Formula & System & Method & Remark & Mean in-plane Young's modulus of the sheet [N/m] \\
\hline
tungsten telluride (WTe$_2$) & nanosheet & DFT (PBEsol) & - & 96.45 \\
BP & nanosheet & DFT (PBEsol) & - & 135.8 \\
tin sulfide (SnS) & nanosheet & PET-OMat-S (machine-learned potential) & - & 45.02 \\
Sc$_2$Se$_2$Te & nanosheet & PET-OMat-S (machine-learned potential) & - & 71.94 \\
gallium sulfide (GaS) & nanosheet & MACE-MPA-0 (machine-learned potential) & - & 81.11 \\
molybdenum telluride (MoTe$_2$) & nanosheet & PW91 & - & 78.25 \\
CdI2 & sheet & r2SCAN+D3(BJ) & - & 26.05 \\
ordered In$_{0.5}$Ga$_{0.5}$Te & nanosheet & DFT-LDA & - & 52.68 \\
MoS2 & sheet & DFT (PBEsol) & - & 134.2 \\
ReSSe & nanosheet & CHGNet 0.3.0 (machine-learned potential) & - & 40.84 \\
zirconium telluride (ZrTe$_2$) & nanosheet & CHGNet 0.3.0 (machine-learned potential) & - & 14.63 \\
NiClBr & nanosheet & SevenNet-l3i5 (machine-learned potential) & - & 41.03 \\
ordered InSe$_{0.5}$S$_{0.5}$ & nanosheet & DFT (PBEsol) & - & 52.03 \\
WSSe & nanosheet & PET-MAD-S 1.6 (machine-learned potential) & - & 124.5 \\
Ga2Se2Te & sheet & PET-OMAD-S (machine-learned potential) & - & 85.17 \\
titanium molybdenum telluride (TiMoTe$_4$) & nanosheet & PET-OMAD-S (machine-learned potential) & - & 45.37 \\
tin selenide (SnSe$_2$) & nanosheet & DFT (PBEsol) & - & 61.38 \\
GeSe & sheet & DFT (PBE) & - & 30.23 \\
platinum sulfide (PtS$_2$) & nanosheet & SevenNet-l3i5 (machine-learned potential) & - & 57.62 \\
BaBrI & nanosheet & DFT (PBEsol) & - & 12.15 \\
ZrSSe & nanosheet & DFT-LDA & - & 72.94 \\
ZnSnS2 & sheet & DFT (r2SCAN) & - & 64.54 \\
BAs & nanosheet & DFT (PBE) & - & 115.9 \\
Ge$_2$Sc$_2$S$_5$ & nanosheet & DFT (r2SCAN) & - & 161.1 \\
tungsten selenide (WSe$_2$) & nanosheet & Stillinger-Weber (force field) & - & 125.8 \\
SnSSe & nanosheet & DFT (r2SCAN) & - & 69.56 \\
WTaSTe$_3$ & nanosheet & PET-OMAD-S (machine-learned potential) & - & 72.59 \\
GeSc2Se2Te2 & sheet & DFT (r2SCAN) & - & 95.48 \\
copper chloride (CuCl) & nanosheet & PBEsol+D3 & - & 16.03 \\
Sb2Te3 & sheet & PET-OMAD-S+D3(BJ) (machine-learned potential) & - & 36.56 \\
ordered GaSe$_{0.5}$S$_{0.5}$ & nanosheet & PET-OMAD-S (machine-learned potential) & - & 70.70 \\
GeTe & nanosheet & MACE-MPA-0 (machine-learned potential) & doubtful: it relaxed to a cell whose proportions differ from the given one's by over 8% & 23.35 \\